First-principles data

α-GaN, In dopant on a Ga site paired with a Ca dopant on a Ga site, charge 0, spin 1/2, about C1 symmetry, nucleus: Ga with 4 N at 1.93 to 1.95 Å, 4.66 Å from the atom with the most spin | r²SCAN on HSE06 geometries | ⁶⁹Ga quadrupolar coupling constant CQ: -5.01 MHz | Voronoi spin population of the atom: 0.003 electrons
β-Ga2O3 [C2/m], In on Ga's site next to Li on Ga's site, charge -1, spin 1/2, on the Ga site with 4 O at a mean 1.84 Å and the Ga site with 6 O at a mean 2.00 Å, about C1 symmetry, nucleus: Ga with 4 O at 1.78 to 1.88 Å, 3.23 Å from the atom with the most spin | HSE06 (remark: the sign means little, as η is near 1) | ⁶⁹Ga quadrupolar coupling constant CQ: 23.6 MHz | η: 0.90